Simulation summary

Task: estimate the PBEsol result for Si: silicon with 2 Al and 1 As added, and 1 Si removed, in charge state +2, structure ebe12a.
Answer: energy relative to the starting structure -0.44 eV